compound  space group  theory  atomic volume [Å³/atom]
lithium metathiogermanate  Cc  r²SCANh  20
VCu3O3  P21  r²SCAN+U  12
Sr2Mo2O5  Cmmm  r2SCAN  13
FeCoNiCuO4  P21/m  r²SCAN+U  11
Al3YS6  P4/ncc  r²SCAN+rVV10  22
Cs2AgO4N  Pca21  r2SCAN  21
HfIn2O5  P-1  r2SCAN  12